Calculated properties

LaPt2In2B [P4/mmm] by PET-OMat-S (machine-learned potential) → elastic stiffness constant C44 31.34 GPa, ν_H 0.345, longitudinal sound speed in the polycrystalline material 3.838 km/s, polycrystalline shear wave velocity 1.866 km/s, Debye temperature Θ_D from the average sound velocity 229.7 K
Pt6Ge2Si [P-62m] by MACE-MPA-0 (machine-learned potential) → elastic stiffness constant C44 42.53 GPa, ν_H 0.423, longitudinal sound speed in the polycrystalline material 3.897 km/s, polycrystalline shear wave velocity 1.423 km/s, Debye temperature Θ_D from the average sound velocity 193.5 K
BaPdZn2 [R-3m] by PET-OMAD-S (machine-learned potential) → elastic stiffness constant C44 12.13 GPa, ν_H 0.344, longitudinal sound speed in the polycrystalline material 3.318 km/s, polycrystalline shear wave velocity 1.619 km/s, Debye temperature Θ_D from the average sound velocity 189.4 K
ordered HgS0.75Te0.25 [P-4m2] by DFT (PBEsol) → elastic stiffness constant C44 15.23 GPa, ν_H 0.390, longitudinal sound speed in the polycrystalline material 3.044 km/s, polycrystalline shear wave velocity 1.295 km/s, Debye temperature Θ_D from the average sound velocity 144.4 K
CaSn2S3 [I4/mmm] by PET-OMAD-S (machine-learned potential) → elastic stiffness constant C44 10.07 GPa, ν_H 0.313, longitudinal sound speed in the polycrystalline material 4.554 km/s, polycrystalline shear wave velocity 2.375 km/s, Debye temperature Θ_D from the average sound velocity 276.6 K
MgZn5S3Se3 [P3m1] by MACE-MPA-0 (machine-learned potential) → elastic stiffness constant C44 20.06 GPa, ν_H 0.318, longitudinal sound speed in the polycrystalline material 4.694 km/s, polycrystalline shear wave velocity 2.426 km/s, Debye temperature Θ_D from the average sound velocity 286.3 K
Cd4MgTe5 [I-4m2] by PET-OMAD-S (machine-learned potential) → elastic stiffness constant C44 17.42 GPa, ν_H 0.357, longitudinal sound speed in the polycrystalline material 3.203 km/s, polycrystalline shear wave velocity 1.511 km/s, Debye temperature Θ_D from the average sound velocity 156.2 K
Pd5SiP [P4/mmm] by PET-OMat-S (machine-learned potential) → elastic stiffness constant C44 59.35 GPa, ν_H 0.357, longitudinal sound speed in the polycrystalline material 5.049 km/s, polycrystalline shear wave velocity 2.383 km/s, Debye temperature Θ_D from the average sound velocity 325.0 K
ZrAlGa2 [P4/mmm] by SevenNet-l3i5 (machine-learned potential) → elastic stiffness constant C44 13.47 GPa, ν_H 0.428, longitudinal sound speed in the polycrystalline material 4.326 km/s, polycrystalline shear wave velocity 1.531 km/s, Debye temperature Θ_D from the average sound velocity 200.3 K
Y2HfN3 [P-3m1] by PET-OMat-S (machine-learned potential) → elastic stiffness constant C44 141.6 GPa, ν_H 0.204, longitudinal sound speed in the polycrystalline material 6.712 km/s, polycrystalline shear wave velocity 4.091 km/s, Debye temperature Θ_D from the average sound velocity 565.1 K
TbNbSi [P4/nmm] by PET-OMat-S (machine-learned potential) → elastic stiffness constant C44 52.36 GPa, ν_H 0.373
V3Te4 [P63/m] by PET-MAD-S 1.6 (machine-learned potential) → elastic stiffness constant C44 47.37 GPa, ν_H 0.250, longitudinal sound speed in the polycrystalline material 3.702 km/s, polycrystalline shear wave velocity 2.136 km/s, Debye temperature Θ_D from the average sound velocity 247.1 K